First-principles data

Compound & Symmetry & Case & Functional & Remark & Result \\
\hline
Mn on W's site beside a vacancy of Se in free-standing monolayer 2H-WSe2 & - & - & rev-vdW-DF2 & its spin or shape changed in this method; such values missed their lab check & transition level above valence band (+1/0) -0.37 eV; transition level below conduction band (+1/0) 1.97 eV; transition level relative to the vacuum level (+1/0) -5.68 eV; transition level above valence band (0/-1) 1.26 eV; transition level below conduction band (0/-1) 0.34 eV; transition level relative to the vacuum level (0/-1) -4.06 eV \\
SiH$_{3}$(NiPr$_{2}$) on an amorphous SiO$_{2}$ film surface with [OH] = 4.1 nm⁻² & - & coverage 0.69 per nm², intact & rev-vdW-DF2//r2SCAN+rVV10 & the same calculation in r2SCAN+rVV10 missed its lab check; one small patch, and a learned potential made the glass; the surface is metastable, as it has a lower form; at best metastable, as a reacted form is lower in r2SCAN+rVV10 & adsorption energy (negative if bound) -0.82 eV \\
H interstitial in amorphous Ga-Zn-O (Ga:Zn = 1:5) & - & charge +1, as a hydroxyl whose O is bonded to Zn at 1.99 Å, Zn at 2.00 Å, Zn at 2.07 Å, with the next O 1.56 Å from H & r2SCAN meta-GGA & a learned potential made the glass; this method's wavenumbers just missed their lab check & harmonic O-H stretch wavenumber 2827 cm-1; O-H bond length 1.008 Å; Bader charge of H 0.63 e \\
a-In-Ga-Zn-O (In:Ga:Zn = 3:1:1) containing an H_i defect & - & 168-atom sample no. 6 & HSE06 (relaxed in HSE06) + transition-state theory with r2SCAN prefactors & a learned potential made the glass; the activation energy is too high, to judge by measurements & log10 of the defect's diffusivity in cm²/s (charge +1, at 100 °C) -21.0; log10 of the defect's diffusivity in cm²/s (charge +1, at 200 °C) -16.9; log10 of the defect's diffusivity in cm²/s (charge +1, at 300 °C) -14.3; log10 of the defect's diffusivity in cm²/s (charge +1, at 400 °C) -12.4 \\
dissociation of adsorbed N$_{2}$O into adsorbed N$_{2}$ and O on Co(0001) & - & - & harmonic transition-state theory on rev-vdW-DF2 & this method missed its lab check on barriers & log10 of the forward rate constant in s⁻¹ (200 °C) 12.1; log10 of the forward rate constant in s⁻¹ (300 °C) 12.2; log10 of the forward rate constant in s⁻¹ (400 °C) 12.2; log10 of the backward rate constant in s⁻¹ (300 °C, per site at unit coverages) -12.9; log10 of the reaction probability per collision from the gas (300 °C) 0.0 \\
gas-phase dissociation SnCl(NMe2) → SnCl + NMe2 & - & - & r2SCAN-D4//ωB97X-D3(BJ) & not checked against measurements & bond dissociation energy at 0 K 2.63 eV \\
180° domain boundary on (31-40) in wurtzite ZnO & - & an IDB* with a kink every 3½ cells, whose step moves those kinks, at -1% biaxial strain across the polar axis & HSE06 on r2SCAN+rVV10 geometries & not checked against measurements & wall energy 169 mJ/m²; barrier for the whole wall to move one step 72.4 mJ/m² \\
amorphous Si$_{3}$N$_{4}$ functionalized with fluorine at 4.3 atoms/nm² and NH at 4.3 groups/nm² & - & reaction Hf(NMe2)4 → Hf(NMe2)3* + NMe2* (opening one of the surface's Si-N bonds; Hf(NMe2)4 = tetrakis(dimethylamido)hafnium), 1.16 nm² cell & ωB97M-V//r2SCAN+rVV10 & r2SCAN+rVV10 missed its lab check on barriers; crowded by its periodic images; its edge-sharing tetrahedra may be unusually reactive; one patch of a glass that a learned potential made; the saddle may be that of another motion; the slab has a lower form & activation barrier (from the adsorbed state) 0.43 eV; transition-state energy (relative to the separated reactants) -1.10 eV \\
a-In-Ga-Zn-O (In:Ga:Zn = 1:3:2) containing an Cl_i defect & - & at a site where it rests at charge -1 as a chloride ion, with Cl bonded to Ga at 2.52 Å, Ga at 2.59 Å, Zn at 2.67 Å, Fermi level at the conduction band minimum, against ½Cl2 & HISS & a learned potential made the glass; not checked against measurements; one site in one model & formation energy (charge -1) -1.41 eV \\
dissociation of adsorbed MoBr$_{4}$ into adsorbed MoBr$_{3}$ and Br on Mo(321) & - & - & r2SCAN+rVV10//rev-vdW-DF2 & the same calculation in rev-vdW-DF2 missed its lab check; it probably has a faster way to split; further bonds break past the saddle & activation barrier from the adsorbed reactant 0.04 eV; energy of the transition state relative to the gas-phase reactant -6.87 eV \\
amorphous In-Ga-Zn oxide (In:Ga:Zn = 3:1:2) & - & H atom (neighbours Zn at 1.72 Å (which has 4 O), Zn at 1.89 Å (5 O); nearest O at 2.04 and 2.38 Å) with the most spin in its sphere at interstitial H (charge 0; as H on metal; nearest metals Zn at 1.7 Å, Zn at 1.9 Å, Zn at 2.7 Å, In at 3.0 Å and Zn at 3.1 Å) & LAK on r2SCAN geometries & a learned potential made the glass; the structure isn't a minimum in HSE06; this form is never the stable one in HSE06 & net s spin on the atom (in its PAW sphere) 0.216 electrons \\
Y2Rh3Ge & R-3m & - & DFT (PBEsol) & not checked against measurements & ballistic conductance per area (across the (0001) plane) 0.796 ×10¹⁵ S/m²; ballistic conductance per area (across the (10-10) plane) 0.448 ×10¹⁵ S/m²; ballistic conductance per area (across the (11-20) plane) 0.432 ×10¹⁵ S/m²; ballistic conductance per area (across the (10-11) plane) 0.513 ×10¹⁵ S/m²; ballistic conductance per area (mean over all planes) 0.579 ×10¹⁵ S/m² \\
pristine Cu(111) & - & reaction Ru(EtCp)2 → C14H17Ru* + H* (by C-H scission; Ru(EtCp)2 = bis(ethylcyclopentadienyl)ruthenium) at a full inhibitor layer of benzenethiol (bound by PhSH → C6H5S* + ½ H2; 5.4 per nm²), less one molecule per cell,, 1.48 nm² cell & rev-vdW-DF2//r2SCAN+rVV10 & not checked against measurements; the inhibitors move aside, over an unknown barrier & reaction energy (from the separated reactants to the adsorbed products) 2.26 eV \\
L12 Al$_{3}$Zr & Pm-3m & r2SCAN structure & LAK + Boltzmann transport with a constant mean free path & the same calculation in r2SCAN missed its lab check & ordinary weak-field Hall coefficient at 295 K (negative if electron-like) -2.46 ×10⁻¹⁰ m³/C \\
low-density a-InGaZnO$_{4}$ (ρ = 5.24 g/cm³) & - & Zn atom (neighbours O at 1.86, 1.96 and 1.98 Å; nearest metal Zn at 2.87 Å; 2.13 Å from the defect) at an O vacancy (charge +1; the missing O was bonded to 1 In, 1 Ga and 1 Zn; nearest metals In at 1.8 Å, Zn at 2.1 Å, Ga at 2.8 Å, In at 3.0 Å and Ga at 3.3 Å) & LAK on r2SCAN geometries & not checked against measurements; a learned potential made the glass; the isotropic part lacks core polarization; this form is never the stable one in HSE06 & isotropic ⁶⁷Zn hyperfine coupling -0.3 MHz; principal ⁶⁷Zn hyperfine value (smallest in size) -1.1 MHz; principal ⁶⁷Zn hyperfine value (middle in size) -3.2 MHz; principal ⁶⁷Zn hyperfine value (largest in size) 3.4 MHz \\
CdTe & F-43m & (111) intrinsic stacking fault, with 2×10²⁰ free holes per cm³ & LDA on r2SCAN geometries & not checked against measurements & fault energy 14.7 mJ/m² \\
(11-20) facet of α-AlF$_{3}$ & - & reaction AlCl* + F* + SiCl4(g) → AlCl2* + SiFCl3(g) at a top Al atom (originally bonded to 5 F), 1.39 nm² cell & ωB97M-V//r2SCAN+rVV10 & not checked against measurements; a state may be metastable & reaction energy of the ligand's uptake 0.24 eV \\
amorphous multicomponent oxide with In, Ga and Zn cations in a mole ratio of 2:2:1 & - & O atom (bonded to 3 In and 1 Zn; 3.86 Å from the defect) at interstitial H (charge -1; as a hydroxyl; nearest metals Ga at 2.4 Å, In at 2.4 Å, Zn at 2.5 Å, Zn at 2.7 Å and In at 3.1 Å) & r2SCAN meta-GGA & such values missed their lab check; a learned potential made the glass; metals trap two of the electrons, and in HSE06 such forms are almost never as stable as charge +1; includes a lasting rearrangement of the glass & quadrupole coupling C_Q of ¹⁷O 1.90 MHz; field-gradient asymmetry η 0.45 \\
ordered Hf$_{0.5}$Zr$_{0.5}$O$_{2}$ & Pc & complex of a N-on-O substitution and a Si-on-Hf substitution (NO–SiHf), polar orthorhombic phase, Hf and Zr in alternate (001) planes, charge -1, on the O site with 2 Hf at 2.12 to 2.24 Å and 2 Zr at 2.15 to 2.26 Å, atom: Si with 3 O at 1.64 to 1.74 Å, 1 N at 1.67 Å and 2 Zr at 2.93 to 2.94 Å, part of the defect & r2SCAN meta-GGA & - & Bader charge of Si (ground state) 3.12 e \\
amorphous SiN:H network in which H makes up 20% of the atoms (Si$_{44}$N$_{62}$H$_{26}$ cell) & - & reaction Si-H + H2S → Si-SH + H2 of one molecule with one Si-H bond, mean over 3 typical bonds & r2SCAN+rVV10 & barely checked against measurements; the glass is a bond-switching model; probably about 0.2 eV too low, to judge by coupled cluster on molecules & transition-state energy (relative to the free gas and the empty glass) 1.98 eV \\
amorphous multicomponent oxide with In, Ga and Zn cations in a mole ratio of 10:1:1 & - & O atom (neighbours In at 2.08 Å (which has 4 O), Zn at 2.09 Å (5 O), In at 2.11 Å (5 O), In at 2.52 Å (6 O)), defect-free, quenched sample 3 & r2SCAN ΔSCF & not checked against measurements; a learned potential made the glass & core-level O 1s binding-energy shift (relative to its element's mean in the defect-free film) 0.04 eV \\
Cu_5 on H-terminated Ge(100)-(2×1), one H per dimer atom & - & lowest form found, unreacted with the surface & DFT (PBEsol) & the same calculation in r2SCAN+rVV10 missed its lab check; an atom lies within the surface; includes the cost of raising sunken adatoms to the surface; rests on an intact structure that is metastable against reacting with the surface & binding energy per atom against isolated adatoms (positive if bound) 0.63 eV \\
bare Pnma-NiSi(010) (shortest cell edge along b) & - & surface Ni atom (bonded to 4 Si, and to S of the adsorbate; 0.2 Å above the adsorbate-free surface's top heavy atom) beside reacted SF6 (split into F3S (on Ni) and 3 × F (on Si)), coverage 0.89 per nm² & PBEsol ΔSCF on r2SCAN+rVV10 geometries & its lab check passed, but had no case like this; the thin slab distorts; the surface is metastable, as it has a lower form; its calibration, in a metal, may not carry over; other products may be lower & core-level Ni 2p3/2 binding energy (from the Fermi level, calibrated to one measured line) 854.02 eV \\
w-Al$_{0.75}$Sc$_{0.25}$N:Y with Y at 2.08% of cation sites & - & stress-free, one quasi-random Al35Sc12YN48 cell, uniform polarization reversal through the layered hexagonal structure & DFT-LDA & the same calculation in r2SCAN+rVV10 missed its lab check; real films switch at far lower fields & intrinsic coercive field from the path's steepest slope (forward) 13.2 MV/cm; intrinsic coercive field from the path's steepest slope (backward) 12.5 MV/cm \\